When Cu grain-boundary diffusion in the (11-24)[1-100] symmetric tilt GB of HCP Ru is calculated with PBEsol (remark: the same calculation in r2SCAN missed its lab check), the energy penalty for substitutional occupancy by Cu relative to its most stable state there is 0.00 eV, the relative energy of the substitutional Cu–vacancy pair on Ru sites, referenced to the most stable Cu state there is 1.51 eV and the energy of the Cu interstitial/interstitialcy relative to the lowest-energy Cu configuration there is 0.45 eV.